Compound & Space group & System & Theory & Remark & Result & measured \\
\hline
CrSbSe & P213 & neutral Sb-on-Se antisite, 24-atom cell & HSE06 & - & computed widest gap near the Fermi level 0.388 eV; computed gap between filled and empty levels 0.000 eV; net spin moment of the cell 25 μB; largest spin moment on one atom 3.362 μB & - \\
AlB$_{4}$N$_{5}$ & Imm2, no. 44 & - & DD-PBE0 & - & computed widest gap near the Fermi level 5.160 eV; computed gap between filled and empty levels 5.160 eV & - \\
ordered CdS$_{0.125}$Se$_{0.875}$ & P3m1, no. 156 & - & DD-RSH-CAM+SOC & - & computed widest gap near the Fermi level 1.845 eV; computed gap between filled and empty levels 1.845 eV & - \\
CuC$_{2}$N$_{3}$ & Cmcm, no. 63 & germanium on the nitrogen site (next to 1 C), 1 in every 24 substituted & rev-vdW-DF2 & doubtful & computed widest gap near the Fermi level 0.571 eV & - \\
NiV2O6 & Amm2 & - & r2SCANh & - & computed widest gap near the Fermi level 2.550 eV; computed gap between filled and empty levels 2.550 eV; largest spin moment on one atom 1.707 μB & - \\
Sr$_{2}$ScSbO$_{6}$ & C2/m, no. 12 & tin on the antimony site, 1 in every 4 substituted & r2SCAN+D3(BJ) & - & computed widest gap near the Fermi level 4.572 eV; computed gap between filled and empty levels 0.000 eV & - \\
ordered Cs$_{1.5}$Rb$_{0.5}$AgBi & Pm, no. 6 & potassium on the cesium site (site 1 of 3), 5.56% K doping & HISS+SOC & - & computed widest gap near the Fermi level 1.156 eV; computed gap between filled and empty levels 1.156 eV & - \\
wurtzite MgTe & P6$_{3}$mc, no. 186 & - & HSE06 & - & computed widest gap near the Fermi level 3.319 eV; computed gap between filled and empty levels 3.319 eV & band gap 3.49 eV (β, wurtzite, direct) \\
AgTl$_{2}$CrCl$_{6}$ & C2/m, no. 12 & neutral interstitial chlorine, supercell size: 30 atoms & r2SCAN+rVV10 & - & computed widest gap near the Fermi level 1.865 eV; computed gap between filled and empty levels 0.051 eV & - \\
Al$_{2}$V$_{2}$O$_{7}$ & C2/c, no. 15 & neutral vacant oxygen site (site 2 of 4), supercell size: 44 atoms & HSE06 & - & computed widest gap near the Fermi level 1.375 eV; computed gap between filled and empty levels 1.375 eV; net spin moment of the cell 10 μB; largest spin moment on one atom 1.421 μB & - \\
RbKMgH$_{4}$ & I4mm, no. 107 & neutral rubidium-on-potassium antisite defect, supercell size: 63 atoms & HSE06 & - & computed widest gap near the Fermi level 4.359 eV; computed gap between filled and empty levels 4.359 eV & - \\
ordered In$_{0.4}$Ga$_{0.2}$Al$_{0.4}$N & I-4m2, no. 119 & neutral aluminum-on-indium antisite defect, supercell size: 50 atoms & DD-r2SCANH & - & computed widest gap near the Fermi level 2.659 eV; computed gap between filled and empty levels 2.659 eV & - \\
RbGaBr$_{6}$ & P1, no. 1 & chlorine on the bromine site (site 1 of 6), 5.56% Cl doping & r2SCAN & - & computed widest gap near the Fermi level 2.503 eV; computed gap between filled and empty levels 2.503 eV & - \\
Pb$_{5}$ZnS$_{5}$Te & Cm, no. 8 & - & LAK & - & computed widest gap near the Fermi level 1.325 eV; computed gap between filled and empty levels 1.325 eV & - \\
CdAl2S3Se & P1 & - & LDA & - & computed widest gap near the Fermi level 2.281 eV; computed gap between filled and empty levels 2.281 eV & - \\
rutile SnO$_{2}$ & - & - & DD-RSH-CAM+SOC & - & computed widest gap near the Fermi level 4.403 eV; computed gap between filled and empty levels 4.403 eV & band gap 3.6 eV (tetragonal) \\